Simulation summary

Compound, Space group, System, Theory, Result
AlGaAg2Se4, #82, -, HSE06@PBE, calculated band gap 1.72 eV
Cd4TeSSe2, #156, 1 + 1 superlattice, MACE-MPA-0 (machine-learned potential), shear modulus (Hill average) 13.51 GPa; Young's modulus (Hill average) 36.37 GPa; elastic constant C11 57.61 GPa; elastic constant C12 32.53 GPa; elastic constant C13 26.38 GPa; elastic constant C33 68.37 GPa